First-principles data

* Co₂GeZn (space group P4/mmm): AM05 density of states within about 0.4 eV of the Fermi level 0.608 states/eV per atom
* C₂Hf₃Si (space group P6₃/mmc), Mo_Hf center (3-fold site), 1-in-18 replacement: PBEsol density of states within about 0.4 eV of the Fermi level 0.286 states/eV per atom
* HfPd2In (space group P4/mmm), under +1.6% of biaxial strain in the (001) plane (on the ordered crystal's own axes): rev-vdW-DF2 density of states within about 0.4 eV of the Fermi level 0.531 states/eV per atom
* D03 Mg₃Y, v_Mg× center (next to 8 Mg), simulation box of 32 atoms: TPSS density of states within about 0.4 eV of the Fermi level 0.530 states/eV per atom
* Pt4In (space group C2/c), Zn substituting for In, 1 in 6: r²SCAN density of states within about 0.4 eV of the Fermi level 0.593 states/eV per atom
* Co₆IrNi (space group P6̄m2), v_Co× center (site 1 of 2), simulation box of 24 atoms: optB88-vdW density of states within about 0.4 eV of the Fermi level 1.234 states/eV per atom, spin polarisation near the Fermi level -33.19 %, net spin moment of the cell 30.37 μB, largest spin moment on one atom 1.702 μB
* Mo₁₃Ti₃ (space group Amm2): optB88-vdW density of states within about 0.4 eV of the Fermi level 0.625 states/eV per atom
* Fe₂Pt₉Zn (space group P4/mmm), Pt_Zn× center, simulation box of 48 atoms: r²SCAN density of states within about 0.4 eV of the Fermi level 0.739 states/eV per atom, spin polarisation near the Fermi level -8.52 %, largest spin moment on one atom 3.576 μB
* Al₃Ir (space group P6₃/mmc), Ga_Al center (11-fold site), with 16.7% gallium: r²SCAN density of states within about 0.4 eV of the Fermi level 0.214 states/eV per atom
* SrPt3Al2 (space group P6/mmm): PBEsol density of states within about 0.4 eV of the Fermi level 0.306 states/eV per atom
* orthorhombic PtSi (space group Pnma), Pb substituting for Si, 12.5% Pb: PBEsol density of states within about 0.4 eV of the Fermi level 0.261 states/eV per atom
* YPt2Al3 (space group P-3m1), Sn substituting for Al, 1 in 27: TM density of states within about 0.4 eV of the Fermi level 0.377 states/eV per atom
* Ca2Ru4B2Sn3Si (space group I4mm): BEEF-vdW density of states within about 0.4 eV of the Fermi level 0.354 states/eV per atom
* A15 Nb3Ge (space group Pm-3n), Li substituting for Ge, 1 in 8: HSE06 density of states within about 0.4 eV of the Fermi level 0.829 states/eV per atom
* Au₃Cu₂Ge (space group P4/mmm), Pb_Ge center, 1-in-4 replacement: AM05 density of states within about 0.4 eV of the Fermi level 0.317 states/eV per atom
* Sr2Bi3 (space group C2/m): BLYP density of states within about 0.4 eV of the Fermi level 0.411 states/eV per atom
* A15 GeMo₃, W_Mo center, with 8.33% tungsten: PBEsol density of states within about 0.4 eV of the Fermi level 0.488 states/eV per atom
* HfN₆NbTi₄ (space group Pm), Zr_Ti center (site 4 of 4), 1-in-8 replacement: HSE06 density of states within about 0.4 eV of the Fermi level 0.298 states/eV per atom
* FeMnSi (space group P6̄2m): PBEsol density of states within about 0.4 eV of the Fermi level 0.806 states/eV per atom, spin polarisation near the Fermi level 25.37 %, largest spin moment on one atom 2.623 μB
* Ag₃Pt₅ (space group Amm2): HSE06 density of states within about 0.4 eV of the Fermi level 0.550 states/eV per atom
* BiSi₂Sr₅ (space group I4/mcm), v_Bi× center, simulation box of 32 atoms: r²SCAN density of states within about 0.4 eV of the Fermi level 0.342 states/eV per atom
* ordered In₁.₅Ga₁.₅S₄ (space group Imm2): MGGAC density of states within about 0.4 eV of the Fermi level 0.270 states/eV per atom
* HfTaS2Te2 (space group P3m1): vdW-DF-C09 density of states within about 0.4 eV of the Fermi level 0.456 states/eV per atom
* FeSc₆Zn₅ (space group Immm): PBEsol density of states within about 0.4 eV of the Fermi level 0.702 states/eV per atom, shear modulus (Hill average) 46.83 GPa, Young's modulus (Hill average) 119.7 GPa, Poisson's ratio (Hill average) 0.278, longitudinal speed of sound in a polycrystal 5.403 km/s, transverse speed of sound in a polycrystal 2.998 km/s